## calcite-type AlBO3, temperature: 300, grain: 20
r2SCAN meta-GGA results
lattice thermal conductivity in its best direction at 300 K by the Boltzmann equation in r2SCAN: 45.23 W/(m K)
mean lattice thermal conductivity with one isotope of each element at 300 K by the Boltzmann equation in r2SCAN: 44.97 W/(m K)
share of the heat-carrying phonons' scattering that is by four-phonon collisions at 300 K by the Boltzmann equation in r2SCAN: 3.3 %
free path beyond which half of the heat is carried at 300 K by the Boltzmann equation in r2SCAN: 36.5 nm
lattice thermal conductivity along a at 300 K by the Boltzmann equation in r2SCAN: 45.23 W/(m K)
lattice thermal conductivity along b at 300 K by the Boltzmann equation in r2SCAN: 45.23 W/(m K)

## SnHfRb2Cs6O8 in #4
r2SCAN meta-GGA results
magnetic moment: 0.0 μB per atom

## TaP in #109, temperature: 300
Boltzmann equation in r²SCAN results
remark: without scattering by electrons; metallic, and in good metals electrons carry most of the heat; the lattice part leaves out scattering by electrons, so may be too high
mean lattice thermal conductivity at 300 K by the Boltzmann equation in r2SCAN: 163.90 W/(m K)
lattice thermal conductivity in its worst direction at 300 K by the Boltzmann equation in r2SCAN: 86.21 W/(m K)
ratio of the best direction's lattice thermal conductivity to the worst's at 300 K by the Boltzmann equation in r2SCAN: 2.35

## SmOF in #166
r2SCAN meta-GGA results
shear modulus: 66 GPa
Young's modulus: 172 GPa